Simulation summary

According to r2SCAN, Nb at the Σ3 (111)[1-10] symmetric tilt grain boundary in bcc Mo (most stable site, one solute atom per 0.69 nm²) has a shortest Nb-Mo distance from the solute of 2.70 Å, a Bader charge of the Nb solute of 0.74 e and a Voronoi volume of the Nb solute of 17.7 Å³.
At the r2SCAN level, interfacial Nb in the Mo(110)/Ta-TaN(0001) coincidence interface (Ta-terminated TaN, WC structure type) (most stable site, one solute atom per 1.05 nm², matched at 15:14 surface cells, rotated by 0.4°, TaN strained by 1.4% and -0.7%) (remark: an idealized interface, with no sites tried inside the TaN) shows a shortest Nb-Mo distance from the solute of 2.71 Å, a Bader charge of the Nb solute of 0.69 e, a Hirshfeld magnetic moment of the Nb solute of 0.00 μB and a Voronoi volume of the Nb solute of 16.0 Å³.